First-principles data

With HSE06+D3, we obtain for AsSI (space group P21/c, monoclinic) a net moment of 0.00 μB per atom. With r2SCAN, we obtain for Be2AlAsSe2 (space group Pmn21, orthorhombic) a net moment of 0.00 μB per atom. Calculations on LiBF4 (space group P63, hexagonal) with r2SCAN+rVV10 yield a net moment of 0.00 μB per atom. With r2SCAN, we obtain for Rb5TaCu2P4 (space group Pc, monoclinic) a net moment of 0.00 μB per atom.